First-principles data

## Ba2Al6S11 (space group P1)
r²SCAN results
net moment: 0.00 μB per atom

## ZnAl<sub>2</sub>Se<sub>4</sub> (space group No. 82)
HSE results
calculated band gap: 3.36 eV
observed: band gap 3.68 eV (single crystal, 10 K, direct, from A exciton series limit, E||c, excitonic reflection spectra)

## K<sub>2</sub>P<sub>3</sub> (space group No. 69)
LAK results
calculated band gap in LAK: 1.08 eV

## LiSr<sub>3</sub>OsO<sub>6</sub> (space group No. 167)
r2SCAN+rVV10 results
volume: 13.5 Å³ per atom

## Mn4SeS3 (space group P-43m)
r²SCAN results
volume: 22.1 Å³ per atom

## Co(OH)<sub>3</sub> (space group No. 161)
r2SCAN+U+rVV10 results
energy of formation: -1.11 eV per atom
observed: Co(OH)3 (phase not stated): formation enthalpy -174.6 kcal/mol (298 K)

## Ba<sub>2</sub>NdFeO<sub>5</sub> (space group No. 14), temperature: 1600
PET-OMat, by classical dynamics at 300 K results
linear thermal expansion at 300 K in dynamics under a universal potential: 15.7 10⁻⁶/K

## POF<sub>2</sub> (space group No. 2)
a learned potential, which relaxed it where DFT didn't results
volume, as a learned potential alone relaxes it: 15.35 Å³ per atom
formation energy, as a learned potential alone relaxes it: -2.475 eV per atom
energy above rivals, as a learned potential alone relaxes it: 36 meV per atom

## L21 Ni<sub>2</sub>MnAl
r²SCAN results
net moment: 1.20 μB per atom

## PrFeB<sub>4</sub> (space group No. 65)
GGA-PBE results
density: 6.44 g/cm³
energy above competing phases: 77 meV/atom
states at Fermi level: 0.32 per eV per atom

## W<sub>2</sub>Te<sub>3</sub>Se (space group No. 160), compare: mixture
RPBE results
volume in RPBE: 33.96 Å³ per atom
formation energy in RPBE: -0.163 eV per atom

## KBaAu<sub>3</sub>Sb<sub>2</sub> (space group No. 166), NSP calculation
r2SCAN+rVV10 results
bulk modulus: 29 GPa

## BaCrRuH6 (space group C2/c)
r²SCAN results
net moment: 0.00 μB per atom

## LaLuO3 (space group Pnma)
r²SCAN results
shear modulus: 75 GPa
Young's modulus: 193 GPa

## NdMg<sub>7</sub> (space group No. 225)
GGA-PBE results
bulk modulus: 33 GPa

## SrAgGe (space group No. 187)
r²SCAN results
energy of formation: -0.47 eV per atom

## La<sub>2</sub>CdO<sub>4</sub> (space group No. 12)
r²SCAN results
volume: 17.6 Å³ per atom

## Gd<sub>2</sub>H<sub>4</sub>Te (space group No. 166)
r²SCAN results
net moment: 0.00 μB per atom

## cryolite-type Na<sub>3</sub>LuF<sub>6</sub>
r²SCAN results
energy of formation: -3.51 eV per atom

## Y<sub>2</sub>Hf<sub>5</sub>O<sub>13</sub> (space group No. 1)
GGA-PBE results
calculated least direct gap: 4.36 eV

## SrCaFe<sub>2</sub>O<sub>4</sub> (space group No. 123)
r2SCAN+U+rVV10 results
density: 4.86 g/cm³
energy above competing phases: 42 meV/atom

## AgSiAsS<sub>4</sub> (space group No. 4)
r²SCAN results
volume: 23.4 Å³ per atom

## high-temperature V3O5 (space group C2/c)
r2SCAN+U results
density: 4.72 g/cm³
states at Fermi level: 0.113 per eV per atom
observed: V3O5 (P2/c): density 4.73 g/cm³

## Li<sub>2</sub>SrAs<sub>2</sub> (space group No. 123)
r2SCAN+rVV10 results
net moment: 0.00 μB per atom